Computed values

With PBEsol ΔSCF on r2SCAN+rVV10 geometries, we obtain for a surface Zn atom (bonded to H and 3 O; 1.1 Å below the adsorbate-free surface's top heavy atom) beside intact adsorbed SiH4 on hydroxylated wurtzite ZnO(0001) surface with 5.6 OH per nm² in bridge sites (coverage 0.92 per nm²) (remark: its lab check passed, but had no case like this; the slab has an unscreened polarization field; the slab's own field lowers the top's lines by roughly 0.2 eV against the substrate's; at best metastable, as a reacted form is lower; a bond of the surface opens) a zinc 2p3/2 core-electron binding energy shift (ΔCEBE) from the same level in the substrate of 0.13 eV.